We ran r²SCAN on CaCu3Sr (Cmcm) and found that its atomic volume is 22.7 Å3/atom.
When HfTa5 (Cmmm) is calculated with r²SCAN, the ⟨q_Bader⟩(Hf) is 0.91 e and the ⟨q_Bader⟩(Ta) is -0.18 e.
When Cs2TiNb6O18 (P-3m1) is calculated with r²SCAN, the enthalpy of formation is -2.93 eV atom⁻¹.
We ran r2SCAN+rVV10 on Ba3La4Te8 (C2/m) and found that its average Bader volume of Ba is 27.9 Å³, its average Bader volume of La is 25.5 Å³ and its average Bader volume of Te is 50.7 Å³.
We ran r²SCAN on UN2 (Fm-3m) and found that its electron density-of-states effective mass is 4.6 mₑ, its conduction-band effective DOS at 300 K is 2.5e+20 per cm³, its energy separation to the next conduction band is 0.54 eV, its valence-band hole effective mass is 1.0 mₑ, its hole DOS mass mdh is 5.3 mₑ and its 300 K effective density of valence-band states NV is 3.1e+20 per cm³.
We ran r²SCAN on C2OSe3Y6 (C2/m) and found that its average Bader volume of Y is 14.9 Å³, its average Bader volume of C is 21.1 Å³, its average Bader volume of O is 16.3 Å³ and its average Bader volume of Se is 29.2 Å³.
When ErO8PaV2 (I-4) is calculated with r²SCAN, the local magnetic moment on Pa excluding 4f moments is 0.14 μ_B.
We ran r2SCAN+rVV10 on C10H13Cl3S2Se (P-1) and found that its energy above the convex hull is 103 meV atom⁻¹, its cohesive energy of the solid is 4.29 eV atom⁻¹ and its volumetric mass density is 1.80 g/cc.
We ran r²SCAN on Sr5Ga6O14 (P21/c) and found that its effective mass of holes at 24° to the a-axis is 10 mₑ, its b-axis hole effective mass is 15 mₑ and its effective mass of holes at 24° to the ab-plane normal is 15 mₑ.
When LaPdGaAl2 (Imm2) is calculated with r²SCAN, the spectral width of the indefinite-permittivity range is 0.00 eV and the mean ε2 over 800–2500 nm (interband only, no Drude term) is 36.
When Ga3Mg4Pt2 (C2/m) is calculated with r²SCAN, the N_5d(EF) of Pt in states/(eV·Pt atom) is 0.16, the N_4s(EF) of Ga in states/(eV·Ga atom) is 0.044 and the N_4p(EF) of Ga in states/(eV·Ga atom) is 0.41.
We ran r2SCAN+rVV10 on Ba7BiS5 (Cmcm) and found that its N_5d(EF) of Ba in states/(eV·Ba atom) is 0.29, its N_6s(EF) of Bi in states/(eV·Bi atom) is 0.005, its N_6p(EF) of Bi in states/(eV·Bi atom) is 0.055 and its N_3p(EF) of S in states/(eV·S atom) is 0.012.